HSE06 ΔSCF on r2SCAN+rVV10 geometries gives a surface Hf atom (bonded to 6 O, and to O of the adsorbate; 1.8 Å below the adsorbate-free surface's top heavy atom; one of 2 alike) beside reacted EtCOOH (split into C3H5O2 (on Hf) and H (on O)) on hydroxylated monoclinic HfO$_2$($\bar{1}$11) surface (2.3 terminal OH/nm², 2.3 bridging OH/nm²) (adsorbate coverage of 0.76 per nm²) (remark: its lab check passed, but had no case like this; other products may be lower; less sure for a transition metal in a compound) a Hf 4f7/2 chemical shift referenced to the substrate's own Hf 4f7/2 line of 0.14 eV.